When orthorhombic Cd2SO in Pmc21 is calculated with DFT (PBEsol), the mass per unit volume is 5.637 g/cm3, the average nearest-neighbor distance is 2.279 Å, the mean bond length at the S site for 4-fold coordination is 2.516 Å and the mean bond length at the O site for 4-fold coordination is 2.215 Å. When tetragonal Al5CuMo2 in P4/mmm is calculated with EAM (force field), the V/N is 16 Å³ per atom. When orthorhombic Cd2Zr in Fddd is calculated with MACE-MPA-0 (machine-learned potential), the V/N is 22 Å³ per atom. When tetragonal InGaBaS4 in P4/nbm (constrained to the SrGaInS4 lattice) is calculated with HSE06 hybrid DFT, the computed bandgap energy is 3.4 eV. We ran r2SCAN meta-GGA on MgZn3Se3Te in Amm2 (-1.5% biaxial strain in the (001) plane) (remark: without LO-TO splitting) and found that its highest optical phonon frequency at Γ is 295 cm-1. We ran SevenNet-0 (machine-learned potential) on Hf2Mn3Ir in R-3m (remark: not the ground state; doubtful: it relaxed to a cell whose proportions differ from the given one's by over 8%) and found that its C44 is 29.47 GPa, its polycrystalline Poisson's ratio ν (Hill average) is 0.393, its isotropic aggregate VP is 4.115 km s⁻¹, its polycrystalline shear wave velocity is 1.727 km s⁻¹ and its Debye temperature derived from elastic moduli is 237.3 K. We ran MACE-MPA-0 (machine-learned potential) on rhombohedral AlB6N4P3 in R3m and found that its lowest optical-branch frequency at the BZ center (negative for an imaginary mode) is 87.93 cm-1. When tetragonal Ga4BSb5 in I-4 is calculated with r2SCAN meta-GGA, the E_f is -0.1 eV atom⁻¹. When SrPdF6 in Fm-3m is calculated with DFT (PBEsol) (remark: doubtful), the hole eff. mass (directional harmonic avg.) is 5.507 m_0. We ran r2SCAN meta-GGA on monoclinic SnZnNa2Se3S in Cm (remark: doubtful) and found that its mean electronic dielectric constant ε∞ is 4.799 and its mean long-wavelength refractive index is 2.191. We ran DFT (PBEsol) on Ga3C in R-3m (remark: without LO-TO splitting) and found that its highest optical phonon frequency at Γ is 403 cm-1. We ran DD-r²SCANH on rhombohedral SnSc2MgO6 in R3 and found that its computed bandgap energy is 6.8 eV. We ran SCAN on L12 Cu3Al (under 3 GPa pressure) and found that its V/N is 12 Å³ per atom. We ran SevenNet-l3i5 (machine-learned potential) on tetragonal AgRb5O2Te in P4/mmm and found that its V/N is 35 Å³ per atom. When trigonal TiVSiC3 in P3m1 (under 1.5 GPa pressure) is calculated with r²SCAN+D3(BJ)-ATM, the V/N is 11 Å³ per atom. We ran r2SCAN meta-GGA on monoclinic Zn2Pb3S2Te3 in Cm and found that its V/N is 31 Å³ per atom.